Calculated properties

We ran DFT-PBE on the (001) facet of m-ZrO2 (8.0 Å slab) (remark: doubtful: the cells may differ in a second way, such as a distortion that only some of them made, so their differences needn't come from the stated change) and found that its mean distance to the closest neighbouring atom is 2.004 Å, its slab thickness d between the centres of the outermost atoms is 7.300 Å and its minimum interatomic distance is 1.976 Å.
We ran MACE-MPA-0 (machine-learned potential) on a neutral O self-interstitial (O_{i}) in Si2GeO6 (No. 5) (supercell size: 36 atoms, reference: pure elements) and found that its ΔE_f is 1.9 eV.
We ran DFT-PBE on SnCuPF (No. 123) and found that its DOS near E_F (about ±0.4 eV) is 0.176 states/eV per atom.
We ran vdW-DF-cx on a neutral S monovacancy (V_{S}) (site 2 of 5) in HfSn2S5Se (No. 156) (36 atoms/cell) and found that its calculated largest eigenvalue gap in the neighborhood of the Fermi level is 0.561 eV and its calculated occupied-unoccupied gap is 0.561 eV.
We ran DFT-HSE06 on Li2GaAlO4 (No. 20) and found that its calculated largest eigenvalue gap in the neighborhood of the Fermi level is 5.776 eV and its calculated occupied-unoccupied gap is 5.776 eV.
We ran PET-OMAD-S (machine-learned potential) on TiSn3S4Te3Se (No. 8) and found that its S-wave velocity of the polycrystalline material is 1.755 km s⁻¹ and its Debye characteristic temperature from elastic data is 196.7 K.
When the (111) surface of Nb (Im-3m) (4.7 Å film) is calculated with DFT (LDA), the work function Φ is 4.0 eV. As measured, it has a work function of 4.36 eV (bcc, single crystal, (111) face).
When the (11-20) facet of MgCdZn2O4 (No. 156) (4.9 Å slab) is calculated with DFT (LDA), the IP is 6.1 eV.
When Ti2MnCo (No. 123) is calculated with DFT-PBE, the total magnetic moment per atom is 0.0 Bohr magnetons per atom.
When a two-dimensional crystal of In2Sb2S3Te3 (No. 8) (2L) is calculated with PBE+D3(BJ), the mean distance to the closest neighbouring atom is 2.720 Å, the thickness excluding van der Waals radii is 16.27 Å and the mean interlayer spacing ⟨d⟩ is 9.492 Å.
When the (11-20) facet of CdSnAs2 (No. 166) (8.0 Å slab) is calculated with optB88-vdW, the work function Φ is 4.8 eV.
When Mo4S7Se (No. 8) is calculated with PBE+D2, the calculated largest eigenvalue gap in the neighborhood of the Fermi level is 0.858 eV and the calculated occupied-unoccupied gap is 0.858 eV.